| formula | symmetry | case | functional | result |
|---|---|---|---|---|
| ordered NbW₀.₅Mo₀.₅ | F4̄3m | neutral antisite Nb on the Mo sublattice, cell size N_atoms = 32 | WC | DOS near EF (about ±0.4 eV) 0.710 states/eV per atom |
| Hf2ZrNbN4 | P-6m2 | Ti substituting for Zr, 1 in 4 | r2SCAN | DOS near EF (about ±0.4 eV) 0.344 states/eV per atom |
| Cd4ZnSeTe4 | Cm | (010) surface, 4.5 Å film | r2SCAN | E_vac − E_VBM 5.69 eV |
| ZrNiAuAl | P6̄m2 | neutral antisite Au on the Al sublattice, 32-site supercell, all Δμ = 0 relative to the elemental phases | PET-OMAD-S (machine-learned potential) | E_form 0.94 eV |